Calculated properties

Compound  Symmetry  Case  Method  Remark  Result
ScAg4  I4/m  Pb substituting for Ag, 25% Pb  DFT (PBEsol)  doubtful: the average over energy may be far from the value at the Fermi level itself, and can even change the other way  N(E) within ~0.4 eV of E$_F$ 0.444 states/eV per atom
Sr2ScPt4Zn3  P-4m2  neutral Sc vacancy, 40-atom cell  r²SCAN+SOC  -  N(E) within ~0.4 eV of E$_F$ 0.359 states/eV per atom
Co$_2$FeScC  P4/mmm  $\mathrm{Al_{Co}}$ center, 1 in 12  DFT (PBEsol)  -  N(E) within ~0.4 eV of E$_F$ 0.725 states/eV per atom; spin polarization P close to the Fermi level -10.11 %; net spin magnetization integrated over the cell 2.143 μB; maximum local spin moment 0.264 μB
Ni$_4$CaSb$_2$  P4$_2$/mnm  -  hybrid DFT (HSE06)  -  N(E) within ~0.4 eV of E$_F$ 0.542 states/eV per atom